DFT results

## initially bare monoclinic HfO2(-111), then modified (added HF: 0.8 per nm²), recoil ejection of HfF from the surface, kick along the outward normal to the group HfF as a whole with ligands that it shared with its neighbours, which has 6 Hf-O and 1 F-Hf bonds to the surface and whose Hf lies 1.71 Å below the highest atom, 1.31 nm² cell at 0 K
HSE06 on r²SCAN geometries results
remark: not checked against measurements
neutral HfF removal energy at frozen geometry: 22.74 eV